formula & symmetry & system & method & remark & result \\
\hline
CsRbK2Na4Se4 & I4mm & - & DFT-PBEsol & - & me* 0.24 mₑ \\
Rb₃KGa₄H₄ & Pm, monoclinic & - & SOGGA & - & mean atomic volume 22.7 A^3/atom \\
In₃GaSe₄ & Pm, monoclinic & - & rev-vdW-DF2 & - & formation energy -0.49 eV per atom \\
CoPd & P21/m & - & PET-OMat-S (machine-learned potential) & - & mean atomic volume 13.3 A^3/atom \\
lanthanum diselenide & C2/m, monoclinic & neutral F interstitial (Fᵢ), 24-atom cell & DFT (r2SCAN) & - & maximum host-atom displacement Δr_max 0.489 Å \\
AuAl & Pnma, orthorhombic & - & N12 & - & electronic density of states near the Fermi level (within about 0.4 eV) 0.242 states/eV per atom \\
CdGa₄Bi₄S & R3m, rhombohedral & - & PET-OMAD-S (machine-learned potential) & - & lowest zone-center optical phonon frequency (negative if imaginary) 19.03 cm⁻¹ \\
AgSn2As3 & Cc & (010) surface, 19.2 Å film & DFT-PBEsol & - & E_surf 0.55 J/m² \\
VWAsP & Pmn21 & (010) surface, 17.1 Å film & DFT (r2SCAN) & - & work function Φ 4.85 eV \\
Mn₄Al₁₃Si₄ & I-4m2, tetragonal & - & HSE03 & - & electronic density of states near the Fermi level (within about 0.4 eV) 0.362 states/eV per atom; spin polarization near EF 1.22 %; max. atomic spin moment ms 3.106 μ_B \\
Hf₂ZrTi₂S₁₀ & C2/m, monoclinic & - & r2SCAN+D3(BJ) & - & unit cell dimension a 30.72 Å; unit-cell parameter b 3.552 Å; c lattice constant 5.783 Å; crystallographic density Dx 4.551 g/cc; average distance from each atom to its closest neighbor 2.467 Å; β (conventional cell) 90.12 deg \\
cadmium ferrite & I4₁/amd, tetragonal & neutral missing Cd atom (V_Cd), 28-atom cell, from the pure elements & BLYP & doubtful: it includes the strain energy of another functional's geometry & E_f 2.12 eV \\
Cs₂NpBr₆ & Fm-3m, cubic & (111) surface plane, 12.7 Å film & hybrid DFT (HSE06) & - & IP 7.09 eV \\
MgZn2-type YbOs₂ & - & neutral missing Os atom (V_Os) (6-fold site), 36-atom cell & MS-PBEl & - & electronic density of states near the Fermi level (within about 0.4 eV) 1.005 states/eV per atom \\
W3Mo2S7Se3 & Cm & sheet, 1 layer & r2SCAN+D3(BJ) & - & cleavage energy 0.46 J/m² \\
Cu₂STe & I-42d, tetragonal & (110) surface plane, 7.7 Å film & DFT (LDA) & - & work function Φ 5.56 eV \\
CaZnP & C2/m, monoclinic & - & DFT (r2SCAN) & - & me* 0.45 mₑ \\
W₂Cr & I4/mmm, tetragonal & (101) surface plane, 11.6 Å film & hybrid DFT (HSE06) & - & electronic density of states near the Fermi level (within about 0.2 eV) 0.471 states/eV per atom \\
lithium thiogallate & I-42d, tetragonal & - & DFT-PBEsol & - & θD^el 325.0 K \\
Y₂Pd₂Al & P4/mbm, tetragonal & (100) surface plane, 11.1 Å film & DFT (r2SCAN) & - & work function Φ 3.08 eV \\
KFeTi₂O₆ & C2/c, monoclinic & - & DFT-PBEsol & not the ground state & max. atomic spin moment ms 3.581 μ_B \\
NiSe2V2O10 & P-1 & neutral Ni interstitial, 30-atom cell & hybrid DFT (HSE06) & - & theoretical max. energy gap near EF 2.545 eV; theoretical E_LUMO − E_HOMO 2.545 eV; total spin magnetic moment of the cell 6 μ_B; max. atomic spin moment ms 1.759 μ_B \\
Ti₂Mo₃ & C2/m, monoclinic & (100) surface plane, 6.3 Å film & DFT (r2SCAN) & - & electronic density of states near the Fermi level (within about 0.2 eV) 1.203 states/eV per atom \\
SrIrSi & P2₁3, cubic & (001) surface plane, 9.7 Å film & DFT (r2SCAN) & - & electronic density of states near the Fermi level (within about 0.2 eV) 0.392 states/eV per atom \\
L12 Fe3Ga & Pm-3m & (311) surface, 5.4 Å film & PET-OMat-S (machine-learned potential) & - & E_surf 2.15 J/m² \\
Zn₂CdO₃ & Cmc2₁, orthorhombic & (110) surface plane, 10.1 Å film & LDA+U & - & conduction band minimum below the vacuum level 5.33 eV \\
Au₃In & Pmmn, orthorhombic & (001) surface plane, 10.3 Å film & optB88-vdW & - & work function Φ 5.15 eV \\
BePbZn₆S₈ & Cm, monoclinic & neutral Be on the Zn site (Be_Zn) (site 1 of 6), 32-atom cell & DFT-PBEsol & - & theoretical max. energy gap near EF 0.770 eV; theoretical E_LUMO − E_HOMO 0.770 eV \\
Y₃Rh₂NiIn₃ & P-62m, hexagonal & (10-10) surface plane, 6.4 Å film & HISS & doubtful: it includes the strain energy of another functional's geometry & E_surf 1.42 J/m² \\
Cu2Zn3 & Fdd2 & (010) surface, 9.2 Å film & DFT-PBEsol & - & E_surf 1.47 J/m² \\
CaBiO₂Cl & P2₁/m, monoclinic & - & DFT (r2SCAN) & - & formation energy -2.24 eV per atom \\
Ni2AuIn & I-4m2 & - & DFT (LDA) & doubtful: it includes the strain energy of another functional's geometry & formation energy -0.02 eV per atom \\